First-principles data

With r2SCAN+rVV10, we obtain for initially clean monoclinic ZrO2(-111) with 0.8 HBr per nm² adsorbed (surface unit cell of 1.33 nm²) a Q_Bader (mean, before modification) of surface O that ends up bonded to 1 added H of -1.21 e, a mean net atomic charge (Bader) after modification, surface O with 1 added H neighbours of -1.29 e, a ⟨d(O–Zr)⟩ of the intact back bonds before modification for surface O bonded to 1 of the added H atoms of 1.979 angstrom and a d_bb(O–Zr), mean over intact back bonds, after modification, surface O bonded to 1 added H of 2.178 angstrom. With r2SCAN ΔSCF on r2SCAN+rVV10 geometries, we obtain for a C atom (bonded to 3 H and C; one of 2 alike) of intact adsorbed acetone on Ru(0001)-(2×2) with 0.25 ML of O in hcp sites (adsorbed at an areal density of 0.99/nm²) (remark: not checked against measurements) a core-level C 1s binding-energy shift (relative to C bonded to 3 H and C in gaseous acetone, after adding the adsorbate-free surface's work function) of -0.93 eV, an initial-state part of the C 1s shift (relative to C bonded to 3 H and C in gaseous acetone, after adding the adsorbate-free surface's work function) of 1.35 eV and a final-state (screening) part of the C 1s shift (relative to C bonded to 3 H and C in gaseous acetone, after adding the adsorbate-free surface's work function) of -2.28 eV. Calculations on a fluorine–boron defect pair (F_i–B_C) in 4H-silicon carbide (most stable configuration of each charge state) with r2SCAN meta-GGA (remark: not checked against measurements) yield a (1+/0) donor level above the valence band of 0.29 eV, a ∂(ε(+1/0) − E_VBM)/∂P of 4 meV/GPa and a pressure dependence of the (+1/0) level depth below E_C, d(E_C − E_T)/dP of -2 meV/GPa. With HISS, we obtain for O vacancy with added N near the amorphous HfO2/amorphous InGaZn4O7 interface (d_int = 0.9 Å (in a-InGaZn4O7, from interface #2)) (remark: one site in one model; a nearby site is lower; a lower state of another sort isn't counted; a lower structure may be missing; includes a wider rearrangement of the stack; not checked against measurements) a ΔE_pass relative to N2 molecules, E_F at mid-gap of a-InGaZn4O7 (negative = exothermic) of -2.56 eV and a defect passivation energy using NH3 precursor, 3/2 H2 released, mid-gap Fermi level of amorphous InGaZn4O7 (negative = energy released) of -1.33 eV. With PBEsol + Boltzmann transport with a constant relaxation time, we obtain for TaRhSi (space group Pnma) (r2SCAN structure, axes b < a < c) (remark: the same calculation in r2SCAN missed its lab check on Hall coefficients for a constant mean free path; the mean Hall coefficient's sign depends on the scattering that is assumed) an ordinary Hall coefficient for B ∥ a and ω_cτ ≪ 1 at 295 K (R_H < 0 for electrons) of -3.45 ×10⁻¹⁰ m³/C, a weak-field ordinary Hall coefficient at 295 K with the magnetic field along the b axis of 4.19 ×10⁻¹⁰ m³/C, a low-field ordinary Hall coeff. (295 K, B ∥ c, n-type negative) of -21.6 ×10⁻¹⁰ m³/C and a directionally averaged low-field Hall coefficient R_0 at T = 295 K of -6.94 ×10⁻¹⁰ m³/C. Calculations on single Al atom on unsupported 1H-phase MoSe2 monolayer with a Mo vacancy and three of the Se atoms bonded to it also missing, cut from the upper face with RPBE on r2SCAN+rVV10 geometries (remark: not checked against measurements; leaving the opening costs more) yield an E_a for penetration of the sheet from above, from the landing site of 0.44 eV. Calculations on Cl substituting for V in an off-center position in vanadium disilicide (space group P6_222, No. 180) with r2SCAN meta-GGA yield a relaxation volume in a 243-site supercell of 11.8 Å^3, a shortest defect–Si distance of 2.17 angstrom, an off-center displacement of the Cl defect atom of 0.89 angstrom and a Bader charge of the Cl defect atom of -1.02 e. Calculations on substitutional Al at the Rh site of the Σ5 (310)[001] symmetric tilt grain boundary in CsCl-type RhAl (one antisite per 0.84 nm² of boundary area) with DFT (PBEsol) (remark: not checked against measurements) yield a Rice-Wang change in work of separation per antisite atom, with the antisite atom at its most stable site on either fracture surface (negative = embrittling) of -2.07 eV. Calculations on interstitial H in Ti2AlN (space group P63/mmc) (most stable site, H taken from H2 gas) with r2SCAN+rVV10 on rescaled r2SCAN geometries (remark: not checked against measurements) yield a solution energy E_sol excluding zero-point energy of -0.01 eV and a ΔE_sol (with r2SCAN ZPE correction) of 0.04 eV. With rev-vdW-DF2, we obtain for adsorbed CH3CHNCH3 on Cu(111) a change in zero-point vibrational energy (ZPVE) upon adsorption of 0.03 eV, a sum of net atomic Bader charges over the adsorbate of 0.03 e, a work-function difference between the surface with and without the adsorbate, one adsorbate per 0.9 nm² of -1.36 eV and a highest harmonic vibrational frequency of the adsorbate of 3018 cm-1. Calculations on a bilayer of WSSe (S-W-Se from the bottom) on MoSSe (S-Mo-Se from the bottom) in AbA CbC stacking (sites lettered from the bottom, anions in capitals, strained to a common lattice) with rev-vdW-DF2 (remark: not checked against measurements) yield a valence band edge referenced to the upper vacuum level of -4.723 eV and a CB edge position vs. top vacuum level of -3.565 eV. Calculations on the reaction O-H* + WF6 → O-WF5* + HF at a full inhibitor layer of bis(dimethylamino)dimethylsilane (bound by SiMe2(NMe2)2 + H* → SiC4H12N* + C2H7N; 1.8 per nm²) on a-Al2O3 with an OH site density of 7.2 sites/nm² (in-plane cell area 1.11 nm², pressure of the gas 10 Pa) with transition-state theory on optB88-vdW//r2SCAN+rVV10 (remark: not checked against measurements; from a constrained structure, not a true saddle; one patch of a glass that a learned potential made; the slab has a lower form; the top may be a constrained point on the way into the layer; with estimated vibrations) yield a common logarithm of the forward reaction rate coefficient (per second, from the adsorbed state) at 400 °C of 7.5. With r2SCAN ΔSCF, we obtain for a Zn atom (neighbours O at 2.04, 2.05, 2.17, 2.27 and 2.39 Å; H at 1.82 Å; nearest metal In at 3.10 Å; 1.82 Å from the defect) at interstitial H (charge -1; as H on metal; nearest metals Zn at 1.8 Å, In at 1.9 Å, Zn at 2.9 Å, Ga at 3.0 Å and Zn at 3.2 Å) in non-crystalline In–Ga–Zn oxide with [In]:[Ga]:[Zn] = 1:1:2 (remark: not checked against measurements; a learned potential made the glass; usually not the lowest form at this charge; without the cell's charged background, about 0.2 eV higher per unit of positive charge) a XPS chemical shift ΔE_b of the Zn 2p level relative to its mean in the defect-free film of -0.17 eV. Calculations on N on O's site in amorphous Ga-Zn oxide (Ga:Zn = 1:5) (at an O site originally bonded to Zn at 1.88 Å, Zn at 1.90 Å, Ga at 1.98 Å) with HISS (remark: a learned potential made the glass; not checked against measurements, and a related check on crystals missed; one site in one model; includes a lasting rearrangement of the glass) yield an energy change on filling the oxygen vacancy from ½N2 (charge 0 before and -1 after, Fermi level at the conduction band edge, negative if favourable) of 0.71 eV and an energy change on filling the oxygen vacancy from ½N2 (charge +2 before and -1 after, Fermi level at the conduction band edge, negative if favourable) of -0.55 eV. With r2SCAN meta-GGA, we obtain for Sb-doped wurtzite GaN with Sb on 25% of cation sites (zero pressure, one Ga36Sb12N48 SQS, single-domain state) (remark: not checked against measurements) an elastic tensor component C11 of 224 GPa, an elastic tensor component C12 of 100 GPa, an elastic tensor component C13 of 100 GPa, an elastic tensor component C33 of 279 GPa and an elastic tensor component C44 of 69 GPa. Calculations on the ISF lying in the (111) plane of boron arsenide (space group F-43m, No. 216) (at an electron carrier density n_e of 2×10^20 cm^-3) with r2SCAN meta-GGA (remark: not checked against measurements) yield a fault energy per unit area of 62.8 mJ/m². Calculations on the reaction MoF2* → MoF* + F* on β-Mo2N(001) with non-spin-polarized r2SCAN+rVV10//rev-vdW-DF2 (remark: the same calculation in rev-vdW-DF2 missed its lab check; these minima needn't be the lowest) yield an E_a,fwd (from the adjacent pre-TS minimum) of 0.376 eV and an intrinsic reverse barrier from the local minimum adjoining the transition state on the product side of -0.006 eV. With r2SCAN ΔSCF, we obtain for a hydroxyl's O at an O vacancy holding two H (charge +2) in amorphous In-Ga-Zn oxide (In:Ga:Zn = 1:3:6) (remark: a learned potential made the glass; without the cell's charged background, about 0.2 eV higher per unit of positive charge; some sites aren't minima in HSE06; some sites include a lasting rearrangement of the glass) an O 1s BE shift vs. the defect-free film's O mean (average of 4 sites) of 1.37 eV, a ΔBE(O 1s) relative to the O mean in the defect-free film (min of 4 sites) of 1.00 eV and an O 1s core-level binding energy shift relative to the O average in the defect-free film (maximum over 4 sites) of 1.89 eV. Calculations on wurtzite Al0.67Sc0.33N with Ga on 33.3% of the cation sites (stress-free, one quasi-random Sc16Al16Ga16N48 cell, single domain) with DFT (PBEsol) (remark: the same calculation in r2SCAN+rVV10 missed its lab check) yield a piezoelectric coefficient d33 of 18.7 pm/V, a piezoelectric coefficient d31 of -7.0 pm/V, a piezoelectric coefficient d15 of -3.2 pm/V and an effective thin-film piezoelectric constant d33,f, clamped in plane, along c of 10.17 pm/V. Calculations on the reaction HfCpCl3 → Hf(C5H5)Cl2* + Cl* (with one of the surface's OH pulled off it and onto the Hf, so that the unit has no bond to the surface; HfCpCl3 = trichloro(cyclopentadienyl)hafnium) on Cu2O(100) with 5.6 bridging OH per nm² (a model of copper's native oxide) (1.43 nm² cell, gas at 10 Pa) with transition-state theory on HSE06-D3(BJ)//r2SCAN+rVV10 (remark: r2SCAN+rVV10 missed its lab check on sticking probabilities; an approximate top, which may be no true saddle; includes a rearrangement of the surface; with estimated vibrations) yield a common logarithm of the forward reaction rate coefficient (per second, from the adsorbed state) at 250 °C of 11.5. With r2SCAN meta-GGA, we obtain for polar o-Hf0.5Zr0.5O2 with 18.8% of the cations replaced by Ga and 4.69% of the O sites left vacant as compensation (zero pressure, one Hf13Zr13Ga6O61 SQS) (remark: not checked against measurements) an average ion-clamped dielectric constant ε_∞ of 4.66. With LC-ωPBE-D3(BJ)/SMD//B3LYP-D4, we obtain for the reaction of Si(CH3)(OSiH3)3 with HCl in water to give SiCl(CH3)(OSiH3)2 and SiH3(OH) (undissociated species, c = 1 mol/L, pure H2O as implicit solvent only) (remark: checked against only a few measurements) a G(products) − G(reactants) at 25 °C of 10.3 kJ mol⁻¹. With r2SCAN meta-GGA, we obtain for NiSi (MnP-type), (011) twin boundary, Si on Ni site (one antisite per 0.66 nm² of boundary area) (remark: not checked against measurements) a Rice-Wang change in work of separation per antisite atom, with the antisite atom at its most stable site on either fracture surface (negative = embrittling) of -1.32 eV, a change in work of separation normalised per unit area, antisite at its most stable site on either fracture surface of -0.32 J/m2 and a ΔE_seg (free surface) for an antisite atom moving from a bulk NiSi substitutional site to its lowest-energy site on either fracture surface, negative if bound of -1.69 eV. With r2SCAN meta-GGA, we obtain for an O atom (bonded to 2 In and 2 Zn; to 2 In and 1 Zn without the defect; 3.24 Å from the defect) at interstitial H (charge -1; as a hydroxyl; nearest metals In at 2.6 Å, Zn at 2.7 Å, In at 2.8 Å, Zn at 2.8 Å and Zn at 2.9 Å) in amorphous In-Zn-O with In:Zn = 1:2 (remark: not checked against measurements; a learned potential made the glass; metals trap two of the electrons, and in HSE06 such forms are almost never as stable as charge +1; includes a lasting rearrangement of the glass; without the cell's charged background, about 0.2 eV higher per unit of positive charge; with the core hole its sign may differ) an O 1s BE shift (initial state only) vs. mean O BE of the defect-free film of -0.28 eV and an initial-state chemical shift of the O 1s XPS binding energy from the same atom's defect-free value of 0.34 eV.